Simulation summary

## MgTiO$_3$ [No. 161], on the lattice of MgHfO3
LDA results
calculated energy band gap: 3.33 eV
experiment: unstrained MgTiO3 (R-3): band gap = 3.7 eV (298 K)

## ZnAl [No. 227]
WC results
average volume per atom: 15.9 Å3/atom

## CsRbHfI$_6$ [No. 216]
HSE results
calculated E$_g$^dir: 2.984 eV

## Ag$_2$CoCrF$_7$ [No. 74]
r²SCAN results
magnetic moment: 0.55 μ_B/atom

## MnCoF$_4$ [No. 35]
GGA-PBE results
calculated energy band gap: 0.65 eV

## SnSi5C6 [Cm]
GFN1-xTB (tight binding) results
lowest q = 0 optical phonon frequency ν$_{opt}$ (minus sign if imaginary): 116.7 cm^-1

## HfZr$_3$O$_8$ [No. 25], +2.4% biaxial strain in the (100) plane
GGA-PBE results
electron band mass: 0.88 m_0

## KRbCd2O3 [R-3m], at 1 GPa
HSE results
calculated energy band gap: 0.56 eV

## jacutingaite Pt$_2$HgSe$_3$
r²SCAN results
average DOS within approximately ±0.4 eV of the Fermi level: 0.149 states/eV per atom

## TiNbS$_4$ [No. 14]
LDA results
average DOS within approximately ±0.4 eV of the Fermi level: 0.476 states/eV per atom

## NaNbO$_2$S [No. 123], at 5 GPa
BLYP results
remark: doubtful
directionally averaged hole effective mass (harmonic mean): 0.397 m_0

## W$_3$MoS$_8$ [No. 25]
PBE+D3(BJ) results
average volume per atom: 17.4 Å3/atom

## LaTiNO$_2$ [No. 24]
HSE results
calculated energy band gap: 2.26 eV

## 6H-ZnS, +1.6% biaxial strain in the (0001) plane, other dimensions held
HSE06@PBE results
calculated energy band gap: 3.23 eV
experiment: unstrained ZnS (6H, P63mc): band gap = 3.84 eV

## AlB5N6 [Cm], +2.4% biaxial strain in the (001) plane, other dimensions held
LDA results
remark: doubtful
directionally averaged hole effective mass (harmonic mean): 1.129 m_0

## MgLa$_2$TiO$_6$ [No. 14], at 12 GPa
vdW-DF2 results
directionally averaged hole effective mass (harmonic mean): 1.166 m_0